At the LAK level, Hf<sub>2</sub>O [P-3m1, trigonal] shows an atomic volume of 16 Å³ per atom. At the GW (G₀W₀@PBEsol) level, NbTa<sub>3</sub>O<sub>10</sub> [P1, triclinic] (+3% [100] uniaxial strain) shows a calculated minimum direct band gap of 4.539 eV. At the PBEsol level, Ta3N5 [Cmcm] shows a hole effective mass (harmonic mean over directions) of 0.532 m_e. At the OFR2 level, Al<sub>3</sub>Rh [P6<sub>3</sub>/mmc, hexagonal] shows an enthalpy of formation of -0.6 eV atom⁻¹. At the HSE06 level, LaCsTe<sub>2</sub> [P6<sub>3</sub>/mmc, hexagonal] shows a calculated E<sub>gap</sub> of 2.2 eV. According to MACE-MPA-0 (machine-learned potential), GaAu<sub>3</sub>Eu [I4mm, tetragonal] (remark: doubtful: it relaxed to a cell whose proportions differ from the given one's by over 8%) has an enthalpy of formation of -0.6 eV atom⁻¹. At the PET-OMat-S (machine-learned potential) level, Sc2Ni6B [Fm-3m] (+0.8% uniaxial strain along [110]) shows a ΔE vs. the undeformed cell of 0.256 meV/atom and a uniaxial normal stress (compression negative) of 0.777 GPa. According to HSE12, ScLu<sub>3</sub>Ge<sub>4</sub> [Cm, monoclinic] ((010) in-plane biaxial strain of -1%) has a calculated E<sub>gap</sub> of 0.0 eV. At the r2SCAN level, Sn<sub>2</sub>Co<sub>4</sub>CuMn [P4/mmm, tetragonal] (remark: doubtful: it relaxed to a cell whose proportions differ from the given one's by over 8%) shows a DOS near E<sub>F</sub> (about ±0.4 eV) of 0.627 states/eV per atom, a spin polarization P close to the Fermi level of -30.36 % and a maximum local spin moment of 3.529 μ_B. At the HSE06 level, Ga<sub>2</sub>Os [Fddd, orthorhombic] shows a calculated minimum direct band gap of 1.591 eV. According to r2SCAN, MoNiMn<sub>2</sub>O<sub>6</sub> [R3, rhombohedral] (remark: doubtful: the average over energy may be far from the value at the Fermi level itself, and can even change the other way) has a spin polarization P close to the Fermi level of -98.38 %. At the rev-vdW-DF2 level, V2Pt2Se5Te3 [P3m1] (spins ferromagnetic) shows a cell parameter a of 3.744 angstrom, a lattice parameter c of 22.34 angstrom, a calculated density of 7.776 g cm⁻³ and a mean nearest-neighbour (NN) spacing of 2.578 angstrom. At the PET-OMat-S (machine-learned potential) level, Al<sub>2</sub>Sc<sub>3</sub>Y<sub>3</sub>N<sub>8</sub> [R3m, rhombohedral] shows an enthalpy of formation of -1.6 eV atom⁻¹. According to LDA, SnIn<sub>2</sub>MgN<sub>4</sub> [Pmm2, orthorhombic] (remark: doubtful: it includes the strain energy of another functional's geometry) has an enthalpy of formation of -0.4 eV atom⁻¹. When GaRuU (P-62m) is measured, a = 7.076 Å (Fe2P type). According to PBEsol, GaRuU [P-62m, hexagonal] has a cell parameter a of 6.685 angstrom, a lattice parameter c of 4.063 angstrom, a calculated density of 12.95 g cm⁻³, a mean nearest-neighbour (NN) spacing of 2.669 angstrom, a shortest bond length from Ga to its first coordination sphere of 2.574 angstrom and a longest Ga–neighbour distance in the first coordination sphere of 3.190 angstrom. At the MS-B86bl level, Rh<sub>4</sub>Cr [I4/m, tetragonal] ((001) in-plane biaxial strain of -1%) shows a DOS near E<sub>F</sub> (about ±0.2 eV) of 0.915 states/eV per atom, a spin polarization P close to the Fermi level of 26.75 % and a maximum local spin moment of 2.522 μ_B.